Computed values

Na2PtH6 (space group Fm-3m), (110) surface, 10.2 Å film by DFT (LDA) -> E_surf 0.4 J/m²
GaAl2P3 (space group P3m1), (11-20) surface, 3.9 Å film by DFT-PBEsol -> E_surf 0.8 J/m²
Ag2NiSn(1 0 0) surface (space group Pmn21), film 4.6 angstroms in thickness by PET-OMat-S (machine-learned potential) -> E_surf 0.7 J/m²
HfGeO4 (space group I41/a), (001) surface, 8.0 Å film by MACE-MPA-0 (machine-learned potential) -> E_surf 0.9 J/m²
HfSnO4(0 0 1) surface (space group P21/c), film 8.0 angstroms in thickness by DFT-r2SCAN -> E_surf 1.7 J/m²
TiNi2Al(1 1 0) surface (space group Fm-3m), film 6.3 angstroms in thickness by DFT-PBEsol (remark: doubtful: it includes the strain energy of another functional's geometry) -> E_surf 2.0 J/m²
ilmenite-type MgSnO3 (space group R-3), (0001) surface, 4.7 Å film by rigid-ion Morse (force field) -> E_surf 0.9 J/m²
dicopper antimonide (Cu2Sb) (space group P4/nmm), (1 0 0) slab, film 9.9 angstroms in thickness by DFT-PBEsol -> E_surf 1.0 J/m²
In2Ga2As3Sb(11-20) surface (space group R3m), film 8.5 angstroms in thickness by DFT-PBEsol -> E_surf 0.5 J/m²
LiAgCl2(1 1 0) surface (space group P4/mmm), film 8.0 angstroms in thickness by MS2 (remark: doubtful: it includes the strain energy of another functional's geometry) -> E_surf 0.1 J/m²
L12 Ni3Fe(1 1 1) surface (space group Pm-3m), film 8.2 angstroms in thickness by MACE-MPA-0 (machine-learned potential) -> E_surf 2.3 J/m²
rock-salt titanium carbide(0 0 1) surface (space group Fm-3m), film 12.9 angstroms in thickness by DFT-PBEsol -> E_surf 1.9 J/m² [experiment: TiC (Fm-3m): mean surface energy 1.19 J/m² (polycrystal)]
CaCuP (space group P63/mmc), (11-20) surface, 6.1 Å film by SCAN (remark: doubtful: it includes the strain energy of another functional's geometry) -> E_surf 1.3 J/m²
Sc5InN6(1 0 0) surface (space group C2/m), film 14.3 angstroms in thickness by DFT-PBEsol -> E_surf 2.8 J/m²
epsilon-tantalum nitride(10-10) surface (space group P-62m), film 6.0 angstroms in thickness by MACE-MPA-0 (machine-learned potential) -> E_surf 2.6 J/m²
RhCoAl2(1 1 0) surface (space group P4/mmm), film 4.2 angstroms in thickness by WC (remark: doubtful: it includes the strain energy of another functional's geometry) -> E_surf 2.4 J/m²
pyrite-type osmium diselenide(0 0 1) surface, film 5.9 angstroms in thickness by DFT-PBEsol -> E_surf 1.3 J/m²
iridium oxide (IrO2) (space group P42/mnm), (1 0 0) slab, film 17.9 angstroms in thickness by DFT-PBE (remark: doubtful: it includes the strain energy of another functional's geometry) -> E_surf 1.9 J/m²
fcc palladium(1 1 1) surface, film 11.2 angstroms in thickness by optB86b-vdW (remark: doubtful: it includes the strain energy of another functional's geometry) -> E_surf 1.8 J/m² [experiment: Pd (fcc, Fm-3m): mean surface energy 2.1 J/m²]
VCrH(0 1 0) surface (space group Cm), film 4.3 angstroms in thickness by DFT (LDA) (remark: doubtful: it includes the strain energy of another functional's geometry) -> E_surf 3.3 J/m²
GaAlN2 (space group R3m), (11-20) surface, 6.3 Å film by DFT-PBEsol -> E_surf 2.2 J/m²
NbTiN2 (space group P3m1), (11-20) surface, 9.6 Å film by DFT-PBE -> E_surf 1.2 J/m²
NbReSi(10-10) surface (space group P-62m), film 6.0 angstroms in thickness by DFT-PBE -> E_surf 2.7 J/m²
In2NAs (space group P3m1), (11-20) surface, 7.7 Å film by MACE-MPA-0 (machine-learned potential) -> E_surf 0.2 J/m²